Computed values

DFT (r2SCAN) gives interstitial carbon impurity at an asymmetric coincidence boundary (Σ33, 33.6°) with (2̄ 1̄3 5)/(3̄ 3̄ 2) planes in bcc molybdenum (ML-potential energy ranking 48 of 76 (1 = lowest energy), solute loading 0.72 atoms per nm²) (remark: not checked against measurements) a segregation energy E_seg, referenced to the lowest-energy site in bulk Mo (negative means segregation is favorable) of -0.64 eV.